With ωB97M-V/SMD//B3LYP-D4, we obtain for the intermediate of Br₂-mediated oxidation of the In–Sb bond of InCl₂(H₂O)–SbH₂, a cluster model of InSb, in water (3 further explicit waters, etchant at 1 mol/L, multistep oxidation; at this point: with the bond whole and no new group other than water on the metal after the oxidant has split) a In-Sb Wiberg bond order (bond to the leaving group) of 0.39, an intrinsic atomic orbital charge on the central In of 1.22 e and an intrinsic atomic orbital charge on the leaving Sb of 0.75 e.